First-principles data

When cubic WRu2Zn [Fm-3m] is calculated with r2SCAN-L, the ΔH_f is -0.14 eV atom⁻¹.
We ran PET-MAD-S 1.6+D3(BJ) (machine-learned potential) on Mg2CdTe3 [Cmc21] and found that its ΔH_f is -0.89 eV atom⁻¹.
We ran PBEsol+D3(BJ) on orthorhombic MgCaO2 [Pmmn] (remark: doubtful: it includes the strain energy of another functional's geometry) and found that its ΔH_f is -3.00 eV atom⁻¹.
When Ga6Si5 [R-3c] is calculated with DFT (PBEsol), the ΔH_f is 0.11 eV atom⁻¹.
When orthorhombic Zr2CN [Pmma] is calculated with r2SCAN meta-GGA, the ΔH_f is -1.38 eV atom⁻¹.
When trigonal ZrTaSnTe6 [P3m1] is calculated with vdW-DF-cx (remark: doubtful: it includes the strain energy of another functional's geometry), the ΔH_f is -0.39 eV atom⁻¹.
When PdPbBr6 [R-3m] is calculated with DFT (PBEsol), the ΔH_f is -0.62 eV atom⁻¹.
We ran DFT (PBEsol) on orthorhombic Cs4Au2PSb [Amm2] and found that its ΔH_f is -0.48 eV atom⁻¹.
When trigonal RbHgInF6 [P312] is calculated with HSE06 hybrid DFT (remark: doubtful: it includes the strain energy of another functional's geometry), the ΔH_f is -2.35 eV atom⁻¹.
When monoclinic Sr2SiS4 [P21/m] is calculated with SevenNet-l3i5 (machine-learned potential), the ΔH_f is -1.58 eV atom⁻¹.
We ran rev-vdW-DF2 on tetragonal Hf4Si2AsPTe4 [I-42m] (remark: doubtful: it includes the strain energy of another functional's geometry) and found that its ΔH_f is -0.78 eV atom⁻¹.
When hexagonal NbRuAl [P-6m2] is calculated with PET-OMAD-S (machine-learned potential), the ΔH_f is -0.30 eV atom⁻¹.